Calculated properties

At the r2SCAN level, the (101) surface of TlCu4Se3 (P4/mmm) shows a work function of 4.54 eV.
At the r2SCAN+rVV10 level, the (102) surface of Er5Tl3 (I4/mcm) shows a work function of 3.67 eV.